HSE predicts that a lanthanum-on-zirconium substitution (La_Zr) in monoclinic zirconium oxide (charge +1, spin 1, about C1 symmetry, nucleus: Zr with 7 O at 2.01 to 2.35 Å, 2.13 Å from the atom with the most spin) (remark: a lower, rearranged state exists) has a CQ(⁹¹Zr) of -43.5 MHz, an electric field gradient asymmetry parameter of 0.12, a spin density integrated over the atom's Voronoi cell of -0.015 electrons, an integrated s spin density inside the atomic PAW sphere of -0.003 electrons and a Nd↑ − Nd↓ in the atom's PAW sphere of -0.011 electrons.